DFT results

We ran MVS on a (1 0 0) slab of monoclinic IrCuS2 (P2/m, no. 10) (film 5.9 angstroms in thickness) and found that its CBM depth below vacuum is 3.0 eV.
We ran r2SCAN on a (11-20) slab of trigonal InGeGaTe3 (P3m1, no. 156) (film 4.2 angstroms in thickness) and found that its CBM depth below vacuum is 4.4 eV.
When a slab model of the (010) surface of AuYSrSe3 (roughly 8 angstroms thick, using the ordered phase's crystallographic axes, outermost selenium atoms replaced by tellurium) is calculated with rev-vdW-DF2, the CBM depth below vacuum is 4.1 eV.
When a (1 0 0) slab of tetragonal In2Se5 (I4/m, no. 87) (film 10.9 angstroms in thickness) is calculated with BLYP+D3, the CBM depth below vacuum is 4.2 eV.
We ran AM05 on a (0 1 0) slab of monoclinic ZrCu2Na2S4 (C2/m, no. 12) (film 5.5 angstroms in thickness) and found that its CBM depth below vacuum is 3.1 eV.
When a slab model of the (100) surface of Ga2CuAsTe2 (roughly 10 angstroms thick, using the ordered phase's crystallographic axes, outermost arsenic atoms replaced by antimony) is calculated with r2SCAN, the CBM depth below vacuum is 4.1 eV.
When a slab model of the (0001) surface of NiBa2F6 (roughly 9 angstroms thick, using the ordered phase's crystallographic axes, outermost barium atoms replaced by strontium) is calculated with r2SCAN, the CBM depth below vacuum is 1.6 eV.
We ran r2SCAN on a (1 0 0) slab of orthorhombic Zn3SSeTe (Imm2, no. 44) (film 6.1 angstroms in thickness) and found that its CBM depth below vacuum is 3.5 eV.
We ran r2SCAN on the (010) surface of Be2Zn3SSe4 (Cm) (3.8 Å film) and found that its CBM depth below vacuum is 2.8 eV.
We ran rVV10 on a sheet of In3SeF7 (P3m1) (2 layers) (remark: doubtful) and found that its CBM depth below vacuum is 5.0 eV.
When a (0 1 0) slab of orthorhombic HgCd2O3 (Imm2, no. 44) (film 10.8 angstroms in thickness) is calculated with PBEsol, the CBM depth below vacuum is 5.6 eV.
When a (1 0 0) slab of orthorhombic ZnCaBaP2 (Cmc21, no. 36) (film 6.3 angstroms in thickness) is calculated with HSE06, the CBM depth below vacuum is 2.6 eV.